Crystal	Space group	Theory	Formation energy from the elements [eV/atom]	experiment
RuAsSe	P2_1/c	r2SCAN meta-GGA	-0.48	-
Sr2MgSbO6	Fm-3m	r2SCAN meta-GGA	-2.48	-
C15H18O3	C2	r²SCAN+rVV10	-0.19	-
CaLaCu2	Amm2	r2SCAN meta-GGA	-0.11	-
BiSn5Te4	I4/mmm	r²SCAN+rVV10	-0.20	-
BaAu6Zn	R-3m	r2SCAN meta-GGA	-0.36	-
LaPtCl	R-3m	r²SCAN+rVV10	-1.87	-
langbeinite-type Cs2Mg2W3O12	-	r2SCAN meta-GGA	-2.56	-
Ba2PuRuO6	Fm-3m	r2SCAN meta-GGA	-2.70	-
Ti9In3O2	C2	r2SCAN meta-GGA	-0.97	-
Ca2Mg3In5	Ibam	r2SCAN meta-GGA	-0.30	-
SrW2O6	C2/m	r²SCAN+U	-2.47	-
ferroelectric diammonium sulfate	-	r²SCAN+rVV10	-0.92	(NH4)2SO4 (orthorhombic, Pnma): formation enthalpy = -1180.9 kJ/mol (298 K)
K2Ba(CO3)2	R-3m	r2SCAN meta-GGA	-2.12	-
Na2MgGeS4	I-4	r2SCAN meta-GGA	-1.15	-
Ac3Mg2TcO9	P-3m1	r2SCAN meta-GGA	-3.06	-
LiNiRhO4	Imma	r²SCAN+U	-1.30	-
NaTlNpS3	P2_1/m	r²SCAN+rVV10	-1.41	-
Na3Cu2SbO6	C2/m	r2SCAN meta-GGA	-1.46	-
Fr2As2P	Fmmm	r²SCAN+rVV10	-0.53	-
Ba4OF6	P6_3mc	r2SCAN meta-GGA	-3.87	-
La2Ni7Ga12	P-6	r2SCAN meta-GGA	-0.48	-
ScHf5Rh6	Cmmm	r2SCAN meta-GGA	-0.91	-
SrCuZnAl	R3m	r2SCAN meta-GGA	-0.27	-
FrYMnSe3	Cmcm	r²SCAN+rVV10	-1.68	-
Bi3TiTaO9	P2_1	r2SCAN meta-GGA	-2.23	-
Zn2AsBr	I-42d	r²SCAN+rVV10	-0.49	-
Ti2NiRh2	Cmc2_1	r2SCAN meta-GGA	-0.63	-
SrAu4Cd2	I4/mmm	r2SCAN meta-GGA	-0.51	-
Ba2MgRh2	Immm	r2SCAN meta-GGA	-0.26	-
BaSr2MgCl8	P2/m	r²SCAN+rVV10	-2.68	-
MnMoF5	C2/c	r²SCAN+U	-2.82	-